DFT results

With HISS, we obtain for N on C's site near the interface of SiO2 on 4H-SiC(11-20) (2.4 Å into the 4H-SiC from interface 1) (remark: one site in one model; shallow levels aren't counted) a favoured charge state with the Fermi energy at the 4H-SiC VBM of 1 e and a stable charge state at the CBM of 4H-SiC of -1 e.